compound, system, theory, density of states within about 0.2 eV of the Fermi level [states/eV per atom], mean Fermi velocity [10⁵ m/s], Drude plasma energy (mean over directions) [eV], "resistivity times mean free path, ρλ (mean over directions) [10⁻¹⁶ Ω m²]", energy relative to the unstrained cell [meV/atom], shear stress [GPa]
AlB2-type ScB2, "[11-20], [1-100] shear strain component = +2.25%", GGA-PBEsol, 0.307, 6.059, 5.698, 9.541, 3.586, 5.224